Ir–ring bond cleavage in Ir(cyclo[CCHCHCHCH])(CH$_2$CHCHCH$_2$)* on Ir(111) to give adsorbed Ir(CH$_2$CHCHCH$_2$) and adsorbed cyclo[CCHCHCHCH] | rev-vdW-DF2 (remark: the saddle has no imaginary mode on a rigid slab) | iridium-carbon distance in the activated complex (bond being broken): 3.37 Å | net charge on the adsorbate at the saddle point (Bader partitioning): -0.31 e | ZPE correction to the forward barrier: -0.02 eV